Zr3ZnC (Cmcm) / r2SCAN meta-GGA / width of the energy range where the principal components of Re ε differ in sign: 0.00 eV / avg. Im ε_inter for λ from 800 to 2500 nm: 29